Calculated properties

HSE06-D3(BJ)//r2SCAN+rVV10 predicts that the reaction Ti(OiPr)4 → Ti(OiPr)3* + OiPr* (dissociative adsorption) on bare Ge(100), with buckled dimers (p(2×2)) (surface cell area 1.28 nm²) (remark: not checked against measurements) has a reactant adsorption energy (negative if bound) of -2.02 eV, an energy change on going from the separated reactants to the product of -2.02 eV and a product energy referenced to the separated reactants, at the energetically preferred site found of -2.26 eV.
DFT-r2SCAN predicts that diffusion of the pair of substitutional In and a vacancy on Al sites along the Σ5 (210)[001] symmetric tilt grain boundary in L12 Al3Sc (remark: not checked against measurements) has a segregation energy referenced to the identical defect in bulk Al3Sc (negative values favor segregation) of -1.28 eV.
DFT-PBEsol predicts that boron interstitial migration in cubic CaF2 (#225) (path: the lowest for long-range travel, charge -1) (remark: a rival form or path lies close; the supercell may bias an open shell's anisotropy; not checked against measurements) has a lowest principal component of the activation elastic dipole tensor, transition state minus the orientation average of the ground state (positive if the crystal expands) of -4.5 eV, an intermediate principal value of the saddle-point elastic dipole tensor relative to the orientation-averaged ground state (positive = expansive) of -2.4 eV and a largest eigenvalue of ΔPij = Pij(saddle) − ⟨Pij(ground state)⟩ averaged over orientations (positive for lattice expansion) of 6.2 eV.
DFT-HSE06 predicts that substitutional cobalt on the zirconium site (Co_Zr) in monoclinic ZrO2 (charge +2, spin 5/2, about C1 symmetry, nucleus: O with 1 Co at 1.73 Å and 2 Zr at 2.26 Å, 1.73 Å from the atom with the most spin) (remark: a lower, rearranged state exists; the ground state is unsure) has a l = 1 component of the spin population in the atom's PAW sphere of 0.287 electrons.
LAK with a full core hole on r2SCAN geometries predicts that an O atom (neighbours Ga at 1.86 Å (which has 5 O), Ga at 1.86 Å (4 O), Ga at 1.89 Å (5 O)) in non-crystalline Ga2O3 (no defects, quench #8, broadening = 1 eV, energy calibrated to expt. ZnO peak) (remark: such values missed their lab check; a learned potential made the glass) has an E_onset (O K-edge, σ = 0.25 Mb) of 532.95 eV, a center of gravity of the O K-edge absorption from 528 to 548 eV of 539.12 eV, an O K-edge XAS peak position (1st of 3 peaks) of 534.6 eV, an O K-edge XAS peak position (peak 2 of 3) of 537.3 eV and an E_peak (O K-edge absorption, peak 3 of 3) of 539.9 eV.
DFT-HSE06 predicts that the carbon-scandium pair (C_N–Sc_Al) in 2H-AlN (charge 0, spin 1/2, about C3v symmetry, nucleus: N with 4 Al at 1.88 to 1.90 Å, 2.93 Å from the atom with the most spin, mean of 3 alike) has a l = 1 component of the spin population in the atom's PAW sphere of 0.031 electrons.
PBEsol on HSE06 geometries gives Sr on Hf's site next to Ti on Hf's site in monoclinic HfO2 (P21/c) (charge -1, spin 1/2, about C1 symmetry, nucleus: Sr with 7 O at 2.27 to 2.55 Å, part of the defect, 4.45 Å from the atom with the most spin) (remark: this charge is never the stable one; the isotropic part lacks core polarization) an isotropic hyperfine interaction constant A_iso for ⁸⁷Sr of -7.97 MHz and an axial hyperfine constant b(⁸⁷Sr) (with A∥ = a + 2b) of -2.43 MHz.
DFT-r2SCAN gives Ru substituting for Ti at the coincidence interface of C54 TiSi2(001) with Ti-terminated TiN(111) (area per solute 1.38 nm², commensurate at 7:19 surface cells, twist angle of 4.2°, in-plane strains of -3.1% and -3.6% in TiN, lattice axes labelled a < b < c) (remark: not checked against measurements; an idealized interface, with no sites tried inside the TiN; may not be fully relaxed; the host has moments that may be an artifact; the interface was relaxed in a higher electronic state) an E_seg at the most stable segregation site, relative to a substitutional site in bulk TiSi2 (negative if bound) of -1.13 eV.
HSE06 ΔSCF on r2SCAN geometries gives an In atom (neighbours O at 2.04, 2.15, 2.16 and 2.28 Å; H at 1.86 Å; nearest metal Ga at 3.23 Å; 1.86 Å from the defect) at an O vacancy holding two H (charge 0; as two H on metals; the missing O was bonded to 2 In, 1 Ga and 1 Zn; nearest metals In at 2.0 Å, In at 2.2 Å, Ga at 2.3 Å, Zn at 2.8 Å and Ga at 3.3 Å) in amorphous In-Ga-Zn oxide (In:Ga:Zn = 3:1:2) (remark: not checked against measurements; a learned potential made the glass; includes a lasting rearrangement of the glass) a XPS chemical shift ΔEb of the In 3d level relative to its mean in the defect-free film of 0.13 eV.
DFT-r2SCAN gives the germanium-magnesium pair (Ge_Si–Mg_Si) in quartz (SiO2) (#154) (ground-state configuration in each charge state) (remark: the supercell may bias an open shell's anisotropy; not checked against measurements) a lowest of the three principal elastic dipole components, charge -1, Fermi level pinned to the VBM (positive = lattice dilation) of 1.4 eV, an intermediate principal value of the elastic dipole tensor (positive = expansive) for charge state -1, Fermi level at the VBM of 2.5 eV and a largest principal value of the elastic dipole tensor in charge state -1 with the Fermi level at the VBM (positive for lattice expansion) of 8.2 eV.
RPBE//rev-vdW-DF2 gives the reaction PH* → H* + P* on Mo/Si-terminated tetragonal MoSi2(110) (remark: the saddle is mainly another motion than the bond's breaking) an activation barrier relative to the adsorbed reactant of 0.18 eV.
optB88-vdW//rev-vdW-DF2 gives SiH3SiHSiH3 adsorbed on silicon-terminated IrSi(011) (lattice axes b < a < c) with a precoverage of 8.9 Cl per nm² (1.57 nm² surface supercell) (remark: the same calculation in rev-vdW-DF2 missed its lab check on clean surfaces; the layer rearranges into a higher form than its reference, and a lower one may exist) a ΔEf [SiH4(g)/H2(g) reference] of -0.35 eV.
r2SCAN-D4//ωB97X-D3(BJ) gives the gas-phase protolysis MoHCp(CO)3 + HI → MoHI(CO)3 + CpH (remark: the same calculation in ωB97M-V missed its lab check on transition metals' reaction enthalpies) a ΔHr(T = 298 K) of 114.1 kJ/mol.
DFT-r2SCAN predicts that tetragonal Ru2Al3 (#139) (Os2Al3-type phase, under pure shear stress on (001) along [010]) (remark: this method missed its lab check) has an ideal shear strength (first maximum of the true stress) of 17.8 GPa and an ideal-strength-to-shear-modulus ratio of 0.142.
DD-r2SCAN predicts that a substitutional yttrium impurity (Y_C) in cubic diamond (C) (M_tot = 1 μ_B at q = 0, M_tot = 0 μ_B at q = -1) (remark: such values missed their lab check) has a vertical PL energy, conduction band electron captured by the defect at q = 0 of 2.66 eV, a Franck-Condon photoionization energy for electron release from charge -1 of 3.47 eV, a vertical photoluminescence energy for hole capture at charge -1 of 2.12 eV and a vertical photoionisation energy for hole release from charge state 0 of 2.93 eV.
HSE06+D3(BJ)//r2SCAN+rVV10 predicts that a 6-atom Au cluster on monolayer 1T-PtSe2 (unreacted with the surface) (remark: the same calculation in r2SCAN+rVV10 missed its lab check; the flat form isn't level) has an E_upright/heaped − E_flat of 0.02 eV.
DFT-r2SCAN predicts that a Ga atom (bonded to 4 O; 2.45 Å from the defect) at interstitial H (charge +1; as a hydroxyl; nearest metals Ga at 2.5 Å, Ga at 2.5 Å, In at 2.8 Å, In at 2.8 Å and Ga at 3.2 Å) in amorphous InGaZnO4 (remark: not checked against measurements; a learned potential made the glass; includes a lasting rearrangement of the glass; without the cell's charged background, about 0.2 eV higher per unit of positive charge; with the core hole its sign may differ) has an initial-state Ga 1s core-level binding energy shift relative to the Ga average in the defect-free film of -0.10 eV and a Ga 1s BE shift (initial state only, same atom, defective minus pristine) of 0.15 eV.
rev-vdW-DF2 predicts that CO/Rh(100) (remark: this method missed its lab check) has a binding energy to the surface (negative if bound) of -2.12 eV and an E_form (ref. CH4(g), H2O(g), H2(g)) of 0.63 eV.
DFT-HSE06 gives interstitial H near the interface of SiO2 on Si(001) (1.2 Å into the Si from interface 1, bonded to 2 Si at charge +1, bonded to 1 Si at charge -1) (remark: one site in one model; a metastable level; this method missed its lab check) a (+1/0) charge transition level above the Si VBM of 0.78 eV, a thermodynamic transition level (+1/0), energy below the conduction band minimum of Si of 0.34 eV, an ε(+1/0) − E_VBM, a-SiO2 of 4.38 eV, a (+1/0) charge transition level below the CBM of amorphous SiO2 of 3.09 eV, a (0/-1) charge transition level above the Si VBM of 0.65 eV and a thermodynamic transition level (0/-1), energy below the conduction band minimum of Si of 0.48 eV.
DFT-r2SCAN predicts that a Zn atom (bonded to 4 O; 3.68 Å from the defect) at an O vacancy holding one H (charge +1; as H on metal; the missing O was bonded to 1 In and 2 Zn; nearest metals Zn at 1.7 Å, Zn at 1.9 Å, In at 2.2 Å, Zn at 3.3 Å and Zn at 3.5 Å) in amorphous In-Zn-O with In:Zn = 1:1 (remark: such values missed their lab check; a learned potential made the glass) has a ⁶⁷Zn quadrupolar coupling constant C_Q of 25.1 MHz and an electric-field-gradient (EFG) asymmetry η of 0.76.
RPBE ΔSCF on r2SCAN+rVV10 geometries predicts that a C atom (in C8H22N2Si; bonded to 3 H and C; C-C 1.53 Å) of reacted SiH2(NHtBu)2 (turned into C8H23N2Si (with H from the slab, on Ru)) on Ru(0001), with a full layer of H in fcc hollows (coverage 0.63 per nm²) (remark: its lab check passed, but had no case like this; other products may be lower; the hole is probably overscreened in this small cell) has a C 1s BE (vs. EF, one-point calibration to experiment) of 284.75 eV.
DFT-r2SCAN gives amorphous indium zinc oxide (5:1 In:Zn) with one O replaced by N (at an O site with original In–O bond lengths of 2.05, 2.09 and 2.09 Å) (remark: a learned potential made the glass; not checked against measurements, and a related check on crystals missed; one site in one model; may include the glass's own relaxation; in a larger cell the conduction band may take its electrons; includes a lasting rearrangement of the glass) a charge-state transition level (-1/+1) referenced to the VBM of 0.62 eV.
r2SCAN+rVV10 on rev-vdW-DF2 geometries predicts that an ordered monolayer of the thiol C12H23F3S (R-SH → RS* + ½ H2, R = 12,12,12-trifluorododecyl) on bare Ta(110) (4.35 molecules per nm², 1 per cell) (remark: not checked against measurements) has an energy of reaction per attached molecule starting from the unfunctionalised substrate and the gas (negative if downhill) of -4.09 eV and a work function of the surface without the monolayer of 5.01 eV.
r2SCAN ΔSCF predicts that an O atom (neighbours Ga at 1.84 Å (which has 4 O), Ga at 1.93 Å (5 O), Zn at 1.97 Å (4 O)) in amorphous Ga-Zn oxide (Ga:Zn = 5:1) (defect-free, quenched sample 4) (remark: not checked against measurements; a learned potential made the glass) has a XPS chemical shift ΔEb of the O 1s level relative to its mean in the defect-free film of -0.33 eV.
r2SCAN ΔSCF on r2SCAN+rVV10 geometries predicts that a Zr atom (in C6H18N3Zr; bonded to 3 N, and to 2 O of the surface) of the adsorbed product of the step Zr(NMe2)4 → Zr(NMe2)3* + NMe2* on bare w-ZnO(10-10) (coverage 0.75 × 10¹⁴ cm⁻²) (remark: its lab check passed, but had no case like this; its calibration, in a metal, may not carry over; the product may have lower forms; less sure for a transition metal in a compound) has a binding energy Eb of the zirconium 3d5/2 level with respect to the vacuum level of the surface without adsorbates (calibrated to one measured line) of 186.55 eV.
LC-ωPBE-D3(BJ)/SMD//B3LYP-D4 with no outer waters predicts that the aqueous half-reaction [TiOCl4]²⁻ + H2O + H⁺ + e⁻ ⇌ [TiCl4(OH)(H2O)]²⁻ (remark: the same calculation in ωB97M-V/SMD missed its lab check; the method's mean absolute error on like measurements is 0.44 V) has a standard electrode potential vs SHE of 0.00 V.
RPBE//rev-vdW-DF2 gives the reaction MoH2Cp2* → MoH2(Cp)* + (Cp)* on Mo/N-terminated β-Mo2N(001) (remark: an adsorbate's ring lies on the surface, and has nearly left its metal; it probably has a faster way to split) an activation barrier relative to the adsorbed reactant of 0.01 eV.
binary-encounter-Bethe (BEB) theory on G0W0 levels//ωB97X-D3(BJ) predicts that gaseous Te(OH)(OEt) (name: ethoxo(hydroxo)tellurium) (remark: this method missed its lab check) has a peak value of the total electron ionisation cross-section Q_ion of 14.7 Å².
DFT-r2SCAN gives substitutional vanadium on the aluminum site in tetragonal CuAl2 (#140) (remark: not checked against measurements) a heat of solution of vanadium (references: bulk V and bulk Al) of 0.28 eV.
LAK on r2SCAN geometries gives ZnTe (space group F-43m) doped with As to 1.1×10²¹ cm⁻³ (6.25% substitution of Te) (non-SOC calculation, ordered array of charge-neutral dopants, undoped r2SCAN+rVV10 cell parameters) (remark: the same calculation in HSE06 missed its lab check) a calculated Δ(EC − EV) of the pristine host with the same density p of jellium-compensated holes of 0.005 eV, an increase in the optical gap ΔEg,opt (undoped host, equal hole density in jellium) of 0.458 eV, an optical effective mass m*_opt of the dopant-free host with as many holes and a uniform neutralizing background of 0.552 m_0 and a ħω_p (unscreened, undoped host with jellium background, equal hole density) of 1.67 eV.
r2SCAN+rVV10 predicts that a surface Ir atom (bonded to 9 Ir, and to C of the adsorbate; 0.2 Å above the adsorbate-free surface's top heavy atom; one of 2 alike) beside reacted GaEt3 (split into C2H5Ga (on Ir) and 2 × C2H5 (on Ir)) on pristine Ir(111) (coverage 0.98 × 10¹⁴ cm⁻²) (remark: other products may be lower) has a lower end of the Ir–Ir bond-length range of 2.70 Å, a maximum Ir–Ir bond length of 2.79 Å and a bond length between surface Ir and adsorbate C of 2.13 Å.
r2SCAN+rVV10 gives a sodium adatom on nickel (100) (remark: this method missed its lab check on barriers) an activation energy for adatom hopping along the easiest direction of 0.068 eV.